DFT results

Formula, Symmetry, Case, Theory, Density of states within about 0.2 eV of the Fermi level [states/eV per atom]
TiTaMoAl, P4mm, "(110) surface, 11.5 Å film", HSE06, 0.520